{"compound": "Cu₂SrO₃", "space_group": "Cmmm, no. 65", "system": "(100) face, 4.0 Å thin film", "method": "DFT-PBE", "EA [eV]": 4.48}
{"compound": "Ga₃Te₂Se", "space_group": "Cm, no. 8", "system": "atomically thin sheet, 2 ML", "method": "PBE+D3(BJ)", "EA [eV]": 3.72}
{"compound": "Ga2AlP3", "space_group": "I-4m2", "system": "(100) surface, 7.7 Å film", "method": "DFT-PBE", "EA [eV]": 4.25}
{"compound": "CuPt-ordered GaInSb₂", "space_group": "R3m, no. 160", "system": "(112̄0) face, 8.9 Å thin film", "method": "DFT-PBEsol", "EA [eV]": 3.76}
{"compound": "theta-Al2O3", "space_group": "C2/m", "system": "(100) surface, 11.6 Å film", "method": "DFT (LDA)", "EA [eV]": 3.20, "measured": "Al2O3 (phase not stated): electron affinity = 1 eV"}
{"compound": "Ta3N5", "space_group": "Cmcm", "system": "(001) surface, 15.4 Å film", "method": "HSE06@PBE", "EA [eV]": 2.97}
{"compound": "In₅AlSe₆", "system": "atomically thin sheet", "method": "LAK", "remark": "doubtful", "EA [eV]": 3.90}
{"compound": "PdS₂", "system": "atomically thin sheet", "method": "vdW-DF2", "EA [eV]": 4.51}
{"compound": "SnPbS₂", "space_group": "R3̄m, no. 166", "system": "(101̄0) face, 5.9 Å thin film", "method": "LAK", "EA [eV]": 3.83}
{"compound": "Zn₃HgS₄", "space_group": "P3m1, no. 156", "system": "(112̄0) face, 5.8 Å thin film", "method": "DFT-PBEsol", "EA [eV]": 3.93}
{"compound": "CdMgO₂", "space_group": "P4/mmm, no. 123", "system": "(110) face, 4.6 Å thin film", "method": "DFT-PBE", "EA [eV]": 3.82}
{"compound": "monoclinic WNiO₄", "system": "(001) face, 5.0 Å thin film", "method": "revPBE", "EA [eV]": 5.95}
{"compound": "In5P2AsSb2", "space_group": "Cm", "system": "(010) surface, 8.7 Å film", "method": "PBE+D3(BJ)", "EA [eV]": 3.65}
{"compound": "Si2N2O", "space_group": "Cmc21", "system": "(010) surface, 8.3 Å film", "method": "vdW-DF-cx", "EA [eV]": 3.74}
{"compound": "Cd₂SeS", "space_group": "Pmn2₁, no. 31", "system": "(100) face, 6.4 Å thin film", "method": "RPBE", "EA [eV]": 3.95}
{"compound": "α-cristobalite SiO₂", "system": "(001) face, 7.0 Å thin film", "method": "DFT-PBEsol", "EA [eV]": 4.46, "measured": "SiO2 (phase not stated): electron affinity = 0.9 eV"}
{"compound": "LuLaO₃", "space_group": "P3m1, no. 156", "system": "(112̄0) face, 7.5 Å thin film", "method": "HSE06@PBE", "EA [eV]": 1.13}
{"compound": "Mg2CaCl6", "system": "sheet", "method": "DFT-HSE06", "EA [eV]": 2.09}
{"compound": "Mn₂AsPS₆", "system": "atomically thin sheet", "method": "DFT-PBEsol", "remark": "doubtful", "EA [eV]": 4.66}
{"compound": "alpha-SnO", "space_group": "P4/nmm", "system": "sheet, 3 layers", "method": "DFT (LDA)", "EA [eV]": 4.27, "measured": "SnO (P4/nmm): electron affinity = 3.8 eV (printed film about 4 nm thick, UPS)"}
{"compound": "Hf₃Se₄STe", "system": "atomically thin sheet", "method": "DFT-r2SCAN", "EA [eV]": 4.88}
{"compound": "Cu₃Ag₂Cl₄Br", "space_group": "R3m, no. 160", "system": "(112̄0) face, 7.9 Å thin film", "method": "DFT-PBE", "EA [eV]": 4.15}
{"compound": "zinc-blende SiGe", "system": "(110) face, H-passivated thin film, t = 9.9 Å", "method": "PW91", "EA [eV]": 3.28}
{"compound": "hexagonal La₂O₂S", "system": "(112̄0) face, 6.0 Å thin film", "method": "WC", "EA [eV]": 1.37}